Calculated properties

Q: What does PBEsol on HSE06 geometries give for Hg on the Al site (HgAl) in α-Al2O3 in R-3c, rhombohedral (charge +1, spin 1, about C3 symmetry, nucleus: Al with 6 O at 1.82 to 1.97 Å, 2.9 Å from the atom with the most spin, mean of 3 alike)?
A: The aluminum-27 nuclear quadrupole coupling eQV_zz/h is -2.80 MHz and the integrated spin magnetization in the atom's Voronoi volume is -0.003 electrons.